Compound; Space group; System; Functional; N(E) within ~0.4 eV of EF [states/eV per atom]
HfSnS2Te2; P-3m1, trigonal; neutral tellurium vacancy defect, 24-atom supercell; HSE12s; 0.244